Computed values

With DD-PBE0 on HSE06 geometries, we obtain for the Cd–Cd complex (Cd(Ga)–Cd(Ga)) in gallium nitride (charge -1, spin 1/2, about Cs symmetry, nucleus: Ga with 4 N at 1.92 to 1.96 Å, 4.59 Å from the atom with the most spin, mean of 2 alike) (remark: the isotropic part lacks core polarization) an isotropic hyperfine parameter a(⁶⁹Ga) of -18.8 MHz and a b(⁶⁹Ga) (axial hf term, A∥ = a + 2b) of 0.91 MHz. Calculations on the Ca–In complex (Ca(Ga)–In(Ga)) in β-gallium oxide (charge +1, spin 1, on the Ga site with 6 O at a mean 2.00 Å and the Ga site with 6 O at a mean 2.00 Å, about C1 symmetry, nucleus: Ga with 6 O at 1.93 to 2.07 Å, 5.26 Å from the atom with the most spin) with DD-PBE0 on HSE06 geometries (remark: the isotropic part lacks core polarization) yield an isotropic hyperfine parameter a(⁶⁹Ga) of -22.0 MHz and a b(⁶⁹Ga) (axial hf term, A∥ = a + 2b) of -0.31 MHz.